rhombohedral ZnAuInO₄ (space group R3m, #160)
functional: DFT-PBEsol
enthalpy of formation: -0.88 eV per atom

2H-gallium(II) sulfide
functional: optB86b-vdW
remark: doubtful: it includes the strain energy of another functional's geometry
enthalpy of formation: -0.76 eV per atom
measured: formation enthalpy -50 kcal/mol (298 K)

hexagonal germanium carbide (space group P6₃/mmc, #194)
functional: DFT (LDA)
enthalpy of formation: 0.98 eV per atom

cubic AlIn₃P₄ (space group P-43m, #215)
functional: PET-OMat-S (machine-learned potential)
enthalpy of formation: -0.32 eV per atom

orthorhombic SnSi₉ (space group Imm2, #44)
functional: DFT-PBE
remark: doubtful: it includes the strain energy of another functional's geometry
enthalpy of formation: 0.06 eV per atom

orthorhombic BaSrHfZrO₆ (space group Pmmm, #47)
functional: DFT (LDA)
remark: doubtful: it includes the strain energy of another functional's geometry
enthalpy of formation: -3.68 eV per atom

trigonal Ta₃VTe₈ (space group P3m1, #156)
functional: PBE+D3(BJ)
enthalpy of formation: -0.31 eV per atom

PbAl2ZrO6 (space group P4/mmm)
functional: SCAN
enthalpy of formation: -2.87 eV per atom

hexagonal silicon carbide (space group P6₃/mmc, #194)
functional: r²SCAN+rVV10
remark: doubtful: it includes the strain energy of another functional's geometry
enthalpy of formation: 0.48 eV per atom
measured: SiC (cubic, beta, F-43m): formation enthalpy -65.3 kJ/mol (298.15 K)

cubic YHg (space group Pm-3m, #221)
functional: MACE-MPA-0 (machine-learned potential)
enthalpy of formation: -0.51 eV per atom

tetragonal Ga₂AlAs₂Bi (space group I-4m2, #119)
functional: PBEsol+D3(BJ)
enthalpy of formation: -0.13 eV per atom

trigonal SnSi₇C₄ (space group P3m1, #156)
functional: AM05
remark: doubtful: it includes the strain energy of another functional's geometry
enthalpy of formation: 0.14 eV per atom

hexagonal WSi2 (space group P6422)
functional: SevenNet-0 (machine-learned potential)
enthalpy of formation: -0.38 eV per atom
measured: WSi2 (tetragonal, I4/mmm): formation enthalpy -91.5 kJ/mol

monoclinic TiSi₃O₈ (space group C2, #5)
functional: DFT-PBEsol
enthalpy of formation: -2.81 eV per atom

AlC2N (space group P2221)
functional: rSCAN
remark: doubtful: it includes the strain energy of another functional's geometry
enthalpy of formation: 0.34 eV per atom

trigonal GeSi₂C₂Sn (space group P3m1, #156)
functional: DFT (r2SCAN)
remark: doubtful: it includes the strain energy of another functional's geometry
enthalpy of formation: 0.44 eV per atom

AuBiO2 (space group P4mm)
functional: PBE+D3(BJ)
enthalpy of formation: -0.31 eV per atom

tetragonal Cu₂Co₂AsSb (space group P4mm, #99)
functional: DFT-PBE
enthalpy of formation: -0.04 eV per atom

orthorhombic Gd₂FeB₄ (space group Ibam, #72)
functional: PBE+U
enthalpy of formation: 0.06 eV per atom

tetragonal HfVO₄ (space group P4/mmm, #123)
functional: DFT-PBE
remark: doubtful: it includes the strain energy of another functional's geometry
enthalpy of formation: -2.72 eV per atom

SiSn (space group P3m1)
functional: DFT (r2SCAN)
remark: doubtful: it includes the strain energy of another functional's geometry
enthalpy of formation: 0.20 eV per atom

HfW2Mo3N6 (space group P-3m1)
functional: PET-OMAD-S (machine-learned potential)
enthalpy of formation: -0.67 eV per atom

orthorhombic NbMo₃C₂N₂ (space group Pmm2, #25)
functional: PET-MAD-S 1.6 (machine-learned potential)
enthalpy of formation: -0.54 eV per atom

HfSiC2 (space group P63mc)
functional: DFT (LDA)
enthalpy of formation: -0.01 eV per atom

trigonal CrFeAs₂ (space group P-3m1, #164)
functional: optB88-vdW
remark: doubtful: it includes the strain energy of another functional's geometry
enthalpy of formation: -0.13 eV per atom

rhombohedral GaIn₆As₅Sb₂ (space group R3m, #160)
functional: DFT-PBEsol
enthalpy of formation: -0.13 eV per atom

VZr7N8 (space group P-3m1)
functional: optB88-vdW
remark: doubtful: it includes the strain energy of another functional's geometry
enthalpy of formation: -1.75 eV per atom

rhombohedral MgSbSe₃ (space group R-3, #148)
functional: PET-OMAD-S+D3(BJ) (machine-learned potential)
enthalpy of formation: -0.44 eV per atom

WMoIr3Al7 (space group P312)
functional: DFT-PBE
enthalpy of formation: -0.33 eV per atom

trigonal Ga₂BN₂Sb (space group P3m1, #156)
functional: r²SCAN+rVV10
enthalpy of formation: -0.10 eV per atom

cubic CoMo (space group Pm-3m, #221)
functional: DFT-PBE
remark: not the ground state
enthalpy of formation: 0.27 eV per atom

monoclinic GaAlSe₃ (space group C2/m, #12)
functional: DFT-PBEsol
enthalpy of formation: -0.65 eV per atom